First-principles data

Within r²SCAN+D3(BJ), Al₄AsPSb₂ in P4̄2m, #111 is found to have a mean electron mass of 0.22 electron masses.
Within PBEsol, neutral interstitial Ta in TaPbS₂ in P6₃/mmc, #194 (32-atom host supercell) is found to have a largest shift of a host atom of 0.955 Å.
Within PBEsol+D3, the (112̄0) face of GaAlSb₂ in R3m, #160 (film thickness 13.2 Å) is found to have a theoretical band gap of 0.68 eV.
A neutral Ge vacancy in rutile germanium oxide in P4₂/mnm, #136 (O-rich limit, 24-atom supercell) was studied in PBE, where its defect formation energy equals 6.19 eV.
AuAg₉InBi in Amm2, #38 was studied in rSCAN, where its theoretical band gap equals 0.00 eV.
The (100) surface of HfNi2Si2 in I4/mmm (5.6 Å film) was studied in PBEsol, where its mean distance to the nearest neighbour equals 2.326 Å, its distance between the film's outermost nuclei equals 4.160 Å and its shortest distance between two atoms equals 2.180 Å.
Within LDA, WMoO₆ in Amm2, #38 (remark: doubtful: the gap is so narrow that the bands may be crossed or inverted) is found to have a theoretical smallest direct gap of 0.866 eV.
GaBP₂ in P4̄m2, #115 was studied in PET-OMat-S (machine-learned potential), where its volume equals 15.9 Å³ per atom.